Calculated properties

Si, Al(i), q = +2, 1 unpaired spin / hybrid DFT (HSE06) / diagonal element of the isotropic on-site force-constant matrix of Al 7.5 eV/Å²
monoclinic HfO2, nearest-neighbor Y(Hf)–F(O) pair, minimum-energy configuration at every charge state / hybrid DFT (HSE06) (remark: not checked against measurements) / (0/-1) level relative to the valence band maximum 5.64 eV / dε(0/-1)/dP, referenced to the VBM 14 meV/GPa / pressure coefficient of EC − ε(0/-1) -14 meV/GPa
anatase (TiO2), vanadium replacing Ti, charge 0, spin 1/2, about Cs symmetry, nucleus: O with 1 V at 1.87 Å and 2 Ti at 1.97 to 1.98 Å, 1.87 Å from the atom with the most spin / hybrid DFT (HSE06) / p-projected spin magnetization within the atom's PAW sphere -0.012 electrons
NbF5* + H* → NbF4* + HF* at the Si-terminated (10-12) facet of NbSi2 with 9.8 H per nm² already preadsorbed, lateral cell area: 1.53 nm² / RPBE//rev-vdW-DF2 (remark: it may split as it lands; the surface itself rearranges; the layer rearranges into a higher form than its reference, and a lower one may exist; the barrier may be too low, as DFT didn't follow the whole path; DFT didn't follow the whole path) / activation energy relative to the separately adsorbed reactants 2.15 eV
migration of the S atom deeper into Ta at its (110) surface, S areal density 1.6 nm⁻², from the energetically preferred site in the top 2.15 Å to that 2.15–4.3 Å below the surface / rev-vdW-DF2 (remark: not checked against measurements; a host atom moved far off its site; the saddle leads to a state with a displaced host atom) / Ea (overall, without ZPE) 1.92 eV / zero-point energy (ZPE) contribution to the activation barrier -0.01 eV / rate prefactor ν at 300 °C 5.3e+12 s⁻¹
zinc-blende GaAs (F-43m), Cu on Ga's site next to N on As's site, charge -2, C3v symmetry, local vibrational mode: the highest of 2, 2-fold degenerate / PBEsol at r²SCAN's lattice / harmonic vibrational frequency (64-site supercell, single k-point) 507 cm^-1
amorphous gallium zinc oxide with an atomic Ga:Zn ratio of 5:1, O atom (bonded to 3 Ga at 1.78 to 2.09 Å), quenched structure 3, no defects / HSE06 on r²SCAN geometries (remark: such values missed their lab check; a learned potential made the glass) / ¹⁷O NMR quadrupolar coupling parameter C_Q 6.03 MHz
CH3CH2I* → C2H5* + I* on Ru(0001) precovered with 1.3 cod nm⁻², 1.59 nm² cell, cod: 1,5-cyclooctadiene / r²SCAN+rVV10//rev-vdW-DF2 (remark: the same calculation in rev-vdW-DF2 missed its lab check on clean surfaces' barriers; further bonds break past the saddle) / intrinsic activation energy of the surface step, from the adsorbed reactant 0.12 eV / reverse activation energy relative to the separately adsorbed products 1.90 eV
BN (F-43m), recoiling N atom, bonded to 4 B, 184-atom cell at 0 K, kicked along [-0.2 -1 -0.57], 29° from pointing at a bonded neighbour, on a line that passes 0.8 Å from the B atom 1.4 Å ahead, one trajectory after a recoil of 35.7 eV / RPBE on r²SCAN geometries (remark: not checked against measurements) / stored defect energy after relaxation 14.35 eV
C (Fd-3m), O_C at a 60-degree perfect dislocation, Burgers vector 1/2⟨110⟩, line along ⟨110⟩, glide plane (111), core structure: glide set, with a 5/7 ring and its core atoms paired along the line, one defect per 10.1 Å of line / HSE06 on r²SCAN geometries (remark: not checked against measurements) / ε(0/-1) − E_VBM in the bulk 4.11 eV / ε(-1/-2) − E_VBM in the bulk 5.13 eV
alpha-Al2O3 (R-3c), nearest-neighbor Ge(Al)–Ca(Al) pair, charge +2, spin 1, about C1 symmetry, nucleus: O with 3 Al at 1.86 to 1.93 Å and 1 Ca at 2.14 Å, 2.14 Å from the atom with the most spin / PBEsol on HSE06 geometries / ¹⁷O isotropic hyperfine coupling constant -21.9 MHz / A_dip(¹⁷O) (A∥ = A_iso + 2A_dip) -27.8 MHz / nuclear quadrupole coupling constant of ¹⁷O -4.52 MHz / integrated spin magnetization in the atom's Voronoi volume 0.344 electrons
AlN (P63mc) with Ge on 1.39% of the Al sites (6.7×10²⁰ cm⁻³), periodic array of neutral dopants, at the undoped r2SCAN lattice, no spin-orbit coupling / TASK on r²SCAN geometries (remark: not checked against measurements; the conduction band edge is ill-defined) / doping-induced shift of the lowest level of the split conduction band edge (minority spin) -0.736 eV / minority-spin CB edge spectral weight in the lowest split component 26 % / doping-induced energy shift of the second-lowest CBM sublevel, minority spin 0.160 eV / spectral weight of the second-lowest minority-spin level derived from the conduction-band edge 70 %
amorphous In-Ga-Zn oxide (In:Ga:Zn = 5:1:6), In atom (bonded to 5 O; 2.65 Å from the defect) at an O vacancy holding one H (charge -1; as H on metal; the missing O was bonded to 3 In and 1 Zn; nearest metals Zn at 1.7 Å, In at 1.9 Å, In at 2.7 Å, Zn at 3.1 Å and In at 3.2 Å) / DFT (r2SCAN) (remark: such values missed their lab check, which had only other elements; a learned potential made the glass; metals trap two of the electrons, and in HSE06 such forms are almost never as stable as charge +1) / ¹¹⁵In quadrupolar coupling constant C_Q -117 MHz / asymmetry ηQ of the quadrupole coupling tensor 0.67
amorphous In-Ga-Zn oxide (In:Ga:Zn = 2:1:2), Ga atom (bonded to 4 O; 3.60 Å from the defect) at interstitial H (charge -1; as a hydroxyl; nearest metals Zn at 2.3 Å, Zn at 2.4 Å, In at 2.4 Å, Zn at 2.5 Å and Ga at 3.3 Å) / DFT (r2SCAN) (remark: such values missed their lab check; a learned potential made the glass; it may ionize in a larger cell; metals trap two of the electrons, and in HSE06 such forms are almost never as stable as charge +1; the sign means little, as η is near 1) / ⁷¹Ga quadrupole coupling C_Q (eQV_zz/h) -8.2 MHz / asymmetry ηQ of the quadrupole coupling tensor 0.94
Al3Ti (I4/mmm), disorder due to antisite defects, D0₂₂, LRO parameter 0.89 on a scale from 0 (random) to 1 (ordered), ferromagnetic initial moments / DFT (PBEsol) (remark: relaxed without spin) / d_min(Ti–Ti) 2.72 Å / d_min(Ti–Al) 2.66 Å / d_min(Al–Al) 2.67 Å
near-interface N vacancy in Al2O3/Al0.25Ga0.75N(0001), 1.5 Å deep in Al0.25Ga0.75N, interface 1, Ga-face (0001) Al0.25Ga0.75N/Al2O3 / hybrid DFT (HSE06) (remark: one site in one model; the defect moves or rebonds away from this site; a lower state of another sort isn't counted; this method missed its lab check) / thermodynamic charge-state transition energy (+3/+1) from the valence band top of Al0.25Ga0.75N 1.62 eV
thermal ALD of TiSi2 on Si/Ti-terminated C54-TiSi2(131) (axes a < b < c) from TiCpCl3, then SiH4, doses: 10 Pa for 2 s then 100 Pa for 10 s, with 5 s purges / a mean-field microkinetic model on RPBE//rev-vdW-DF2 (worse than guessing on published processes) (remark: this model missed its lab check; the model has no sink for the precursor's carbon, so any that stays limits growth; saturation is unsure, as dense layers rebuild the surface; no growth of TiSi2, with solid SiC favoured; that may be false, as this functional puts deposition too far uphill) / net per-cycle Si growth at 200 °C 0.00 atoms/nm² / net per-cycle Ti growth at 200 °C 0.00 atoms/nm² / net per-cycle Si growth at 300 °C 0.00 atoms/nm² / net per-cycle Ti growth at 300 °C 0.00 atoms/nm²
CH2CCHC* → CHCCHC* + H* on Rh(100) / rev-vdW-DF2 / C-H bond length in the transition state (breaking bond) 1.55 Å / modulus of the imaginary harmonic frequency of the transition structure on a rigid slab 809 cm^-1 / net atomic Bader charges summed over the adsorbate in the transition state -0.61 e / ZPVE correction to the forward barrier height -0.10 eV
amorphous indium gallium oxide with an atomic In:Ga ratio of 1:2, O atom (bonded to 2 In and 1 Ga at 1.84 to 2.09 Å), quenched structure 3, no defects / DFT (r2SCAN) (remark: such values missed their lab check; a learned potential made the glass) / ¹⁷O NMR quadrupolar coupling parameter C_Q 4.95 MHz / asymmetry ηQ of the quadrupole coupling tensor 0.33
H at an interstitial site in amorphous In-Ga-Mg oxide (In:Ga:Mg = 1:1:1 at. ratio), 154-atom supercell, sample 2 / HSE06 + transition-state theory with r²SCAN prefactors (remark: a learned potential made the glass; the activation energy is too high, to judge by measurements on In-Ga-Zn oxides) / log D (base 10, D in cm²/s) for the +1 charge state at 100 °C -15.1 / log D (base 10, D in cm²/s) for the +1 charge state at 200 °C -12.5 / log D (base 10, D in cm²/s) for the +1 charge state at 300 °C -10.8 / log D (base 10, D in cm²/s) for the +1 charge state at 400 °C -9.7
an O vacancy with added H near the interface of amorphous SiO2 on amorphous InGaZnO4, 5.6 Å into the amorphous SiO2 from interface 2 / HISS (remark: one site in one model; the passivant doesn't stay bonded at the defect; the same calculation in HSE06 missed its lab check) / (+3/+1) charge transition level above the VBM of amorphous InGaZnO4 2.47 eV
metal-ferroelectric-metal stack of (001)-oriented P4mm BaTiO3 and Pt(001) electrodes at zero bias, 17 cation planes thick, ending in TiO2, fcc Pt strained to fit the film, abrupt single-domain model, with Hf in place of all the outermost cations at its top interface, polarized toward the top interface, reached by spontaneous reversal from the opposite polarity / TASK on r²SCAN+rVV10 geometries (remark: not checked against measurements) / out-of-plane internal field E_int in the film (positive if parallel to the polarization) 0.7 MV/cm
single Co adatom on one pseudomorphic layer of Ru grown on Pt(111) / transition-state theory on RPBE with PBEsol's prefactor (remark: not checked against measurements; the added element's arrangement is assumed) / per-path rate constant for hopping in the lowest-barrier direction at 25 °C 1.6e+07 s⁻¹ / per-path rate constant for hopping in the lowest-barrier direction at 100 °C 1.9e+08 s⁻¹ / per-path rate constant for hopping in the lowest-barrier direction at 250 °C 3.3e+09 s⁻¹ / per-path rate constant for hopping in the lowest-barrier direction at 400 °C 1.6e+10 s⁻¹
MgO, nearest-neighbor F(O)–B(Mg) pair, charge -1, spin 1/2, about Cs symmetry, nucleus: F with 4 Mg at 1.88 to 2.18 Å, part of the defect, 2.55 Å from the atom with the most spin / r²SCAN on HSE06 geometries / integrated spin magnetization in the atom's Voronoi volume 0.012 electrons
the reaction Mo(C6H6)2* → Mo(C6H6)* + C6H6* on Si-terminated tetragonal MoSi2(112) precovered with 19.4 Mo per nm², 1.65 nm² cell / optB88-vdW//rev-vdW-DF2 (remark: the same calculation in rev-vdW-DF2 missed its lab check on clean surfaces' barriers; the barrier may be far too high, as the path may not begin at the reactant's lowest pose; the surface itself rearranges; only an estimate, as no saddle converged) / transition-state energy relative to the gas-phase reactant -4.51 eV
the reaction Ir(C2H4)2(Cp)* → Ir(C2H4)(Cp)* + C2H4* on Ir(111) precovered with 7.4 O per nm², 1.61 nm² cell / r²SCAN+rVV10//rev-vdW-DF2 (remark: the same calculation in rev-vdW-DF2 missed its lab check on clean surfaces' barriers; the barrier may be far too high, as the path may not begin at the reactant's lowest pose; DFT didn't follow the whole path; the clean surface's value is doubtful) / TS energy shift, covered minus clean surface, gas-referenced -0.34 eV
gas-phase ligand exchange Ta((CH3)3CN)(N(CH3)2)3 + SiH(CH3)3 → TaH((CH3)3CN)(N(CH3)2)2 + Si(CH3)3(N(CH3)2) / ωB97X-D3(BJ) / Ta-H bond length in the first product (bond formed by the reaction) 1.82 Å / MBO of the newly formed Ta–H bond in product 1 0.98 / Hirshfeld charge q(Ta) in the first product 0.59 e / distance between the newly bonded Si and N atoms in the second product 1.74 Å / Mayer's bond order for the new silicon-nitrogen bond in the second-listed product 1.07 / q(Si) (Hirshfeld, second product) 0.41 e
O at an interstitial site in amorphous In-Ga-Zn oxide (In:Ga:Zn = 1:1:2 at. ratio), at a site where it rests at charge 0 as a peroxide ion, with O bonded to Ga at 1.89 Å, Ga at 1.97 Å, and O bonded to Zn at 2.10 Å, In at 2.14 Å, Fermi level at the conduction band minimum, against ½O2 / DD-PBE0 (remark: a learned potential made the glass; not checked against measurements, and a related check on crystals missed; one site in one model; includes a lasting rearrangement of the glass) / energy required to form the defect in charge state -2 -2.27 eV
c-In2O3, nearest-neighbor Sn(In)–Mg(In) pair, minimum-energy configuration at every charge state / DFT (r2SCAN) (remark: the supercell may bias an open shell's anisotropy; not checked against measurements) / lowest eigenvalue of the elastic dipole tensor in charge state +1, with the Fermi level at the VBM (positive for lattice expansion) -10.4 eV / P2 (principal elastic dipole components ordered P1 ≤ P2 ≤ P3, positive = expansive), q = +1, EF = E_VBM -6.3 eV / maximum principal elastic dipole, charge +1, EF − E_VBM = 0 (positive for expansion) -4.2 eV
the gas-phase dissociative electron attachment e⁻ + V(iPr)Cl3 → VCl3 + iPr⁻ / CCSD(T)//ωB97X-D3(BJ) (remark: not checked against measurements; some of this molecule's thresholds have a large triples correction) / thermodynamic threshold (T = 0 K) 2.14 eV
a-In–Ga–Zn–O with cation ratio In:Ga:Zn = 1:3:6, O atom (bonded to 1 In, 1 Ga and 2 Zn; 3.97 Å from the defect) at interstitial H (charge -1; as H on metal; nearest metals Zn at 1.6 Å, Zn at 1.8 Å, Zn at 2.6 Å, Ga at 2.9 Å and Ga at 3.4 Å) / DFT (r2SCAN) (remark: not checked against measurements; a learned potential made the glass; usually not the lowest form at this charge; includes a lasting rearrangement of the glass; without the cell's charged background, about 0.2 eV higher per unit of positive charge; with the core hole its sign may differ) / O 1s binding energy shift in the initial-state approximation, relative to the O mean in the pristine film 0.36 eV / O 1s BE shift (initial state only, same atom, defective minus pristine) -0.05 eV
elementary step CHNC* → CH* + CN* on CoSi2(110) with mixed Co/Si termination / harmonic transition-state theory on RPBE//rev-vdW-DF2 / log10 of the forward rate constant in s⁻¹ at 200 °C 2.6 / log10 of the forward rate constant in s⁻¹ at 300 °C 4.6 / log10 of the forward rate constant in s⁻¹ at 400 °C 5.9 / 300 °C reverse rate constant per site at unit coverages, log10(k/s⁻¹) 2.8